Simulation summary

1. Ga$_{6}$Ta$_{10}$C (P-31m, No. 162), Si$_{Ga}$ center, 1 out of 12: hybrid DFT (HSE06) substitutional energy -1.0 eV
2. NbCa$_{5}$N$_{4}$F$_{2}$ (Amm2, No. 38), Bi$_{Nb}$ center, 1 out of 4: optPBE-vdW (remark: doubtful: it includes the strain energy of another functional's geometry) substitutional energy 4.8 eV
3. MgCaP (I4/mmm, No. 139), Pb$_{Mg}$ center, 1 out of 10: DFT (PBEsol) substitutional energy 1.2 eV
4. Sn$_{2}$ZrSe$_{6}$, Sb$_{Se}$ center in a sheet, 1 out of 24: MS1 (remark: doubtful: it includes the strain energy of another functional's geometry) substitutional energy 1.3 eV
5. AlTa$_{3}$C$_{2}$ MAX phase, substitutional vanadium impurity at the tantalum site (3-fold site), 1 out of 24: MACE-MPA-0 (machine-learned potential) substitutional energy 0.1 eV
6. SrHfO3 (Pnma), In substituting for Hf, 1 in 8: DFT (r2SCAN) (remark: doubtful) substitutional energy 8.3 eV
7. NbAlSrO$_{5}$ (C2/c, No. 15), Sn$_{Nb}$ center, 1 out of 4: DFT (PBEsol) substitutional energy 6.0 eV
8. Pt$_{2}$Sc (Fddd, No. 70), Zn$_{Pt}$ center (next to 6 Pt and 6 Sc), 1 out of 16: MACE-MPA-0 (machine-learned potential) substitutional energy 1.0 eV